Sn2HfSTe2Se3, 2D form by PET-OMat-S (machine-learned potential) → enthalpy of mixing from the two-dimensional end members HfSn2SSe5 and HfSn2STe5 of the same structure type 11.63 meV atom⁻¹